Calculated properties

According to r2SCAN, ThSiSe (P21/m, No. 11) has a bulk modulus of 94 GPa.